Calculated properties

Task: estimate the r²SCAN+rVV10 result for tricarbonyl(trimethylenemethane)ruthenium adsorbed on a full inhibitor layer of butylphosphonic acid (bound by BuPO3H2 + OH* → PC4H10O3* + H2O; 4.7 per nm²) on amorphous Ta<sub>2</sub>O<sub>5</sub> with 4.7 OH per 100 Å² of surface (surface cell area 1.27 nm²) (remark: not checked against measurements; one patch of a glass that a learned potential made; the slab has a lower form).
Answer: ΔE<sub>ads</sub> for the molecularly adsorbed state (negative = stable) -0.55 eV

Task: estimate the r²SCAN+rVV10 result for methoxo(methyl)bis(methylcyclopentadienyl)hafnium adsorbed on clean NiAl(110) surface (surface cell area 0.92 nm²) (remark: not checked against measurements).
Answer: ΔE<sub>ads</sub> for the molecularly adsorbed state (negative = stable) -1.17 eV

Q: What does r²SCAN+rVV10 give for (1-ethyl-1,4-cyclohexadiene)(ethylbenzene)ruthenium adsorbed on a full inhibitor layer of 3-hexyne (bound by hexyne → C6H9* + ½ H2; 2.7 per nm²) on bare Cu(111) (1.48 nm² cell) (remark: not checked against measurements)?
A: The ΔE<sub>ads</sub> for the molecularly adsorbed state (negative = stable) is -0.72 eV.

Q: What does optB88-vdW//r²SCAN+rVV10 give for H2 adsorbed on Cu<sub>2</sub>O(100) with 5.6 bridging OH per nm² (a model of copper's native oxide), carrying the product of O-H* + MoOCl<sub>4</sub> → O-MoOCl<sub>3</sub>* + HCl (surface cell area 1.43 nm²) (remark: not checked against measurements; the precursor's own reaction is doubtful)?
A: The ΔE<sub>ads</sub> for the molecularly adsorbed state (negative = stable) is -0.12 eV.

Task: estimate the rev-vdW-DF2//r²SCAN+rVV10 result for bis(acetylacetonato)dicarbonylruthenium adsorbed on a full inhibitor layer of bis(dimethylamino)dimethylsilane (bound by SiMe2(NMe2)2 → SiC4H12N* + C2H6N*; 1.1 per nm²) on clean TiN(100) surface (surface cell area 1.78 nm²) (remark: not checked against measurements).
Answer: ΔE<sub>ads</sub> for the molecularly adsorbed state (negative = stable) -0.83 eV

Q: What does r²SCAN+rVV10 give for MoO2Cl2 adsorbed on a full inhibitor layer of trimethoxy(phenyl)silane (bound by SiPh(OMe)3 + H* → SiC8H11O2* + CH4O; 1.8 per nm²), less one molecule per cell, on amorphous Al2O3 with 7.2 OH per nm² (1.11 nm² cell) (remark: not checked against measurements; includes a rearrangement of the surface; one patch of a glass that a learned potential made; the slab has a lower form)?
A: The ΔE<sub>ads</sub> for the molecularly adsorbed state (negative = stable) is -1.41 eV.

Task: estimate the r²SCAN+rVV10 result for H2 adsorbed on amorphous MoO3 with 4.1 OH per nm² (a model of molybdenum's native oxide), carrying the product of MoOCl4 → MoOCl3* + Cl* (surface cell area 1.46 nm²) (remark: not checked against measurements; one patch of a glass that a learned potential made; the precursor's own reaction is doubtful).
Answer: ΔE<sub>ads</sub> for the molecularly adsorbed state (negative = stable) -0.02 eV

Q: What does r²SCAN+rVV10 give for tricarbonyl(trimethylenemethane)ruthenium adsorbed on a full inhibitor layer of butanethiol (bound by BuSH → C4H9S* + ½ H2; 6.1 per nm²) on W (110), bare (surface cell area 1.48 nm²) (remark: not checked against measurements)?
A: The ΔE<sub>ads</sub> for the molecularly adsorbed state (negative = stable) is -0.33 eV.

Q: What does r²SCAN+rVV10 give for bis(ethylcyclopentadienyl)ruthenium adsorbed on a full inhibitor layer of aniline (bound by aniline + OH* → C6H6N* + H2O; 4.3 per nm²) on amorphous InGaZnO<sub>4</sub> with 6.9 OH per 100 Å² of surface (surface cell area 1.16 nm²) (remark: not checked against measurements; one patch of a glass that a learned potential made; the slab has a lower form)?
A: The ΔE<sub>ads</sub> for the molecularly adsorbed state (negative = stable) is -0.77 eV.

Task: estimate the optB88-vdW//r²SCAN+rVV10 result for MoCl5 adsorbed on a full inhibitor layer of pyridine (bound by pyridine → C5H4N* + ½ H2; 5.2 per nm²), less one molecule per cell, on distorted cubic TaN(100), bare (surface cell area 1.54 nm²) (remark: not checked against measurements; its electronic state is in doubt; the adsorbed precursor is ionized, so this holds only at about one per cell; the ideal slab's distortion is peculiar to this cell).
Answer: ΔE<sub>ads</sub> for the molecularly adsorbed state (negative = stable) -2.23 eV

Task: estimate the optB88-vdW//r²SCAN+rVV10 result for H2 adsorbed on disordered RuO2 layer on Ru(0001), with 3.8 OH per nm² (a model of ruthenium's native oxide), carrying the product of O-H* + Mo(NMe2)4 → O-Mo(NMe2)3* + HNMe2 (1.57 nm² cell) (remark: not checked against measurements; its electronic state is in doubt; one patch of a glass that a learned potential made; the precursor's own reaction is doubtful).
Answer: ΔE<sub>ads</sub> for the molecularly adsorbed state (negative = stable) -0.23 eV

Task: estimate the optB88-vdW//r²SCAN+rVV10 result for H2 adsorbed on amorphous Si3N4 with 4.3 NH2 and 4.3 NH per nm², carrying the product of Mo(MeCp)(CO)2(NO) → Mo(MeCp)(CO)(NO)* + CO (surface cell area 1.16 nm²) (remark: not checked against measurements; one patch of a glass that a learned potential made; the reference surface relaxed to a lower form; the slab has a lower form).
Answer: ΔE<sub>ads</sub> for the molecularly adsorbed state (negative = stable) -0.11 eV